DFT-PBEsol gives a neutral vacancy on the oxygen sublattice in monteponite (cadmium monoxide) (32-atom cell, O-rich growth conditions) a defect formation energy of 2.7 eV.
DFT-PBEsol gives a neutral tin-on-silicon antisite defect (site 2 of 2) in monoclinic SnGe₃Si₂N₈ (Pm) (42-atom supercell, elemental reference states) a defect formation energy of 3.7 eV.
DFT-r2SCAN predicts that a neutral Si vacancy in TiSi (Cmmm) (32-atom cell, Ti-rich) has a defect formation energy of 0.9 eV.
DFT-PBE gives neutral interstitial nitrogen in rhombohedral Hf₂CN (R3̄m) (28-atom supercell, elemental reference states) (remark: doubtful: it includes the strain energy of another functional's geometry) a defect formation energy of 3.0 eV.
DFT-PBEsol predicts that a neutral vacancy on the niobium sublattice in hexagonal niobium diboride (24-atom cell, Nb-rich growth conditions) has a defect formation energy of 2.4 eV.
PET-MAD-S 1.6+D3(BJ) (machine-learned potential) gives a neutral S vacancy (site 3 of 5) in Zn6S5Se (P3m1) (36-atom cell, from the pure elements) a defect formation energy of 4.3 eV.
rev-vdW-DF2 predicts that a neutral vacancy on the selenium sublattice (site 2 of 2) in trigonal WSeS (tungsten sulfide selenide) (P3̄m1) (36-atom supercell, elemental reference states) (remark: doubtful: it includes the strain energy of another functional's geometry) has a defect formation energy of 2.5 eV.
PBE+D3(BJ) gives a neutral vacancy on the hafnium sublattice in trigonal Hf₃SnSe₈ (P3̄m1) (36-atom supercell, elemental reference states) a defect formation energy of 7.0 eV.
DFT-PBE gives a neutral vacancy on the nitrogen sublattice (next to 3 Al and 3 Sc) in rhombohedral Sc₃GaAl₄N₈ (R3̄m) (32-atom supercell, elemental reference states) a defect formation energy of 3.9 eV.
PET-OMat-S (machine-learned potential) gives a neutral vacancy on the magnesium sublattice in rhombohedral ordered Mg₀.₅Cd₀.₅S (R3̄m) (28-atom supercell, elemental reference states) a defect formation energy of 4.7 eV.
DFT-PBEsol gives a neutral vacancy on the phosphorus sublattice in orthorhombic AlB₃P₂Sb₂ (Cmm2) (32-atom supercell, elemental reference states) a defect formation energy of 0.5 eV.
MACE-MPA-0 (machine-learned potential) predicts that a neutral aluminum-on-magnesium antisite defect in orthorhombic MgGaAlO₄ (Imma) (28-atom supercell, elemental reference states) has a defect formation energy of 0.6 eV.
DFT (LDA) predicts that a neutral vacancy on the indium sublattice (next to 1 P and 3 Sb) in monoclinic In₅P₂AsSb₂ (Cm) (30-atom supercell, elemental reference states) (remark: doubtful: it includes the strain energy of another functional's geometry) has a defect formation energy of 2.3 eV.
DFT-r2SCAN gives a neutral Li interstitial in In5Ga2AlSb8 (Amm2) (32-atom cell, from the pure elements) (remark: doubtful) a defect formation energy of -0.2 eV.
DFT-PBE predicts that a neutral Cu interstitial in In3GaP4 (P-4m2) (under +1.6% of biaxial strain in the (001) plane (on the ordered crystal's own axes), 32-atom cell, from the pure elements) has a defect formation energy of 1.4 eV.
PET-OMat-S (machine-learned potential) gives a neutral cobalt-on-chlorine antisite defect in a sheet of CoCl₂ (cobaltous chloride) (36-atom cell, Cl-rich growth conditions) a defect formation energy of 5.9 eV.
vdW-DF-cx predicts that neutral interstitial tantalum in trigonal TaSiC₂ (P3m1) (36-atom supercell, elemental reference states) (remark: doubtful: it includes the strain energy of another functional's geometry) has a defect formation energy of 4.6 eV.
DFT-r2SCAN gives a neutral vacancy on the sulfur sublattice in tetragonal HfSiS (P4/nmm) (-1% biaxial (001) strain, 24-atom supercell, elemental reference states) (remark: doubtful: it includes the strain energy of another functional's geometry) a defect formation energy of 3.7 eV.
PET-MAD-S 1.6 (machine-learned potential) gives neutral interstitial nitrogen in orthorhombic IrPtGeSi (Pmc2₁) (32-atom supercell, elemental reference states) a defect formation energy of 2.3 eV.
DFT (LDA) predicts that a neutral O vacancy (next to 3 Al) in In2GaAlO6 (P-6m2) (30-atom cell, from the pure elements) has a defect formation energy of 6.8 eV.
MACE-MPA-0 (machine-learned potential) gives a neutral vacancy on the nitrogen sublattice (next to 6 Zr) in trigonal Zr₂TiN₃ (P3̄m1) (24-atom supercell, elemental reference states) a defect formation energy of 3.1 eV.
optB88-vdW predicts that a neutral gallium-on-antimony antisite defect in orthorhombic In₂Ga₂P₃Sb (Cmm2) (32-atom supercell, elemental reference states) (remark: doubtful: it includes the strain energy of another functional's geometry) has a defect formation energy of 0.9 eV.
MACE-MPA-0 (machine-learned potential) gives a neutral vacancy on the oxygen sublattice (site 3 of 4) in triclinic Na₄SnO₄ (sodium orthostannate) (P1̄) (36-atom supercell, elemental reference states) a defect formation energy of 3.3 eV.
DFT-r2SCAN predicts that a neutral vacancy on the platinum sublattice in orthorhombic Ru₃Pt (Imm2) (36-atom cell, Ru-rich growth conditions) has a defect formation energy of 2.3 eV.
AM05 predicts that a neutral As vacancy (site 1 of 2) in B3As2Sb (P3m1) (24-atom cell, from the pure elements) (remark: doubtful: it includes the strain energy of another functional's geometry) has a defect formation energy of 4.6 eV.
DFT-PBEsol predicts that a neutral vacancy on the sulfur sublattice in PbFCl-type zirconium oxide sulfide (24-atom supercell, elemental reference states) (remark: doubtful: it includes the strain energy of another functional's geometry) has a defect formation energy of 3.5 eV.
DFT (LDA) gives a neutral vacancy on the silicon sublattice in tetragonal LaNiSi (I4₁md) (30-atom supercell, elemental reference states) a defect formation energy of 2.6 eV.
PBE+D4 gives a neutral Ga interstitial in Ga4SeS3 (Pm) (32-atom cell, from the pure elements) (remark: doubtful: it includes the strain energy of another functional's geometry) a defect formation energy of 2.1 eV.
DFT-PBE predicts that a neutral vacancy on the boron sublattice (site 5 of 6) in hexagonal NbWB₄ (P6̄m2) (48-atom supercell, elemental reference states) has a defect formation energy of -0.3 eV.
DFT-PBE predicts that a neutral Pb-on-Se antisite in rock-salt PbSe (Fm-3m) (32-atom cell, Se-rich) (remark: doubtful) has a defect formation energy of 3.7 eV.
DFT-r2SCAN gives neutral interstitial sulfur in rhombohedral ordered CdS₀.₈Se₀.₂ (R3m) (30-atom supercell, elemental reference states) a defect formation energy of 1.5 eV.
optB88-vdW gives neutral interstitial nitrogen in rock-salt columbium carbide (Fm3̄m) (54-atom cell, C-rich growth conditions) (remark: doubtful: it includes the strain energy of another functional's geometry) a defect formation energy of 3.7 eV.